Simulation summary

Compound	Space group	System	Functional	Remark	Result
cubic diamond (carbon)	-	Mg$_\text{C}$ defect, N↑ − N↓ equivalent to 3 μB at q = +1 and 2 μB at q = 0	HISS	such values missed their lab check	energy released on relaxing charge state +1 from the equilibrium geometry of charge state 0 to its own 0.19 eV; electron–phonon coupling strength (Huang–Rhys factor) in charge state +1, from the geometry of charge state 0 2.7; 1D effective phonon energy ħΩ, charge +1, +1/0 CCD 72 meV; energy released on relaxing charge state 0 from the equilibrium geometry of charge state +1 to its own 0.21 eV; electron–phonon coupling strength (Huang–Rhys factor) in charge state 0, from the geometry of charge state +1 2.7; 1D effective phonon energy ħΩ, charge 0, +1/0 CCD 80 meV
zinc-blende InP	F-43m	P on In's site, net spin 0 μB at charge +2 and 1 μB at charge +1	HISS	such values missed their lab check	energy released on relaxing charge state +2 from the equilibrium geometry of charge state +1 to its own 0.75 eV; electron–phonon coupling strength (Huang–Rhys factor) in charge state +2, from the geometry of charge state +1 31; 1D effective phonon energy ħΩ, charge +2, +2/+1 CCD 24 meV; energy released on relaxing charge state +1 from the equilibrium geometry of charge state +2 to its own 0.38 eV; electron–phonon coupling strength (Huang–Rhys factor) in charge state +1, from the geometry of charge state +2 25; 1D effective phonon energy ħΩ, charge +1, +2/+1 CCD 14 meV
wurtzite AlN	P63mc	As on Al's site, net spin 0 μB at charge 0 and 1 μB at charge -1	DD-r2SCAN	one charge is never the lowest (negative U); such values missed their lab check	energy released on relaxing charge state 0 from the equilibrium geometry of charge state -1 to its own 1.70 eV; electron–phonon coupling strength (Huang–Rhys factor) in charge state 0, from the geometry of charge state -1 37; 1D effective phonon energy ħΩ, charge 0, 0/-1 CCD 43 meV; energy released on relaxing charge state -1 from the equilibrium geometry of charge state 0 to its own 1.60 eV; electron–phonon coupling strength (Huang–Rhys factor) in charge state -1, from the geometry of charge state 0 47; 1D effective phonon energy ħΩ, charge -1, 0/-1 CCD 31 meV
bromellite (beryllium oxide)	-	F$_\text{O}$ defect, N↑ − N↓ equivalent to 0 μB at q = +1 and 1 μB at q = 0	HSE	one charge is never the lowest (negative U); from an extrapolated curve; such values missed their lab check	energy released on relaxing charge state 0 from the equilibrium geometry of charge state +1 to its own 2.07 eV; electron–phonon coupling strength (Huang–Rhys factor) in charge state 0, from the geometry of charge state +1 35